Crystal, Space group, System, Theory, Remark, Result
ordered W₀.₂₅Mo₀.₇₅N, #186, +2% (0001) biaxial strain, DFT-r2SCAN, doubtful, ΔE vs. the undeformed cell 14.30 meV atom⁻¹
HfTiSi4, Amm2, -1.5% uniaxial strain along [001], PET-MAD-S 1.6 (machine-learned potential), -, ΔE vs. the undeformed cell 1.858 meV atom⁻¹; uniaxial stress (tension positive) -2.678 GPa
Mg3Al2N4, C2/c, +3% biaxial strain in the (100) plane, SevenNet-0 (machine-learned potential), -, ΔE vs. the undeformed cell 12.83 meV atom⁻¹; avg. in-plane stress (+ = tension) 5.841 GPa
Al₂Ga₃InN₆, #8, +2% (001) biaxial strain, PET-OMat-S+D3(BJ) (machine-learned potential), -, ΔE vs. the undeformed cell 9.228 meV atom⁻¹; avg. in-plane stress (+ = tension) 6.096 GPa
Al₂Ga₂InSb₅, #160, shear strain of +3.6% between the [112̄0] and [11̄00] directions, DFT-PBEsol, -, ΔE vs. the undeformed cell 3.513 meV atom⁻¹; shear stress 1.044 GPa
ordered CdS₀.₅Te₀.₅, #115, +1% (110) biaxial strain, Stillinger-Weber (force field), -, ΔE vs. the undeformed cell 1.522 meV atom⁻¹; avg. in-plane stress (+ = tension) 0.826 GPa
Br₃Cl₃Cs₂Tl₂, #42, -1.6% uniaxial deformation along [010], MACE-MPA-0 (machine-learned potential), -, ΔE vs. the undeformed cell 0.744 meV atom⁻¹; uniaxial stress (tension positive) -0.391 GPa
Au₄In₃Sn, #25, -1.2% uniaxial deformation along [001], CHGNet 0.3.0 (machine-learned potential), doubtful: it relaxed to a cell whose proportions differ from the given one's by over 8%, ΔE vs. the undeformed cell 0.088 meV atom⁻¹; uniaxial stress (tension positive) -0.078 GPa